First-principles data

1. ceria (CeO<sub>2</sub>) in Fm-3m, no. 225, Ti substituting for Ce, atoms exchanged with reservoirs of the pure elements: rev-vdW-DF2 with HSE06 band edges (remark: not checked against measurements) midgap formation energy 2.79 eV, favored charge state for the Fermi level at the gap center 0.00 e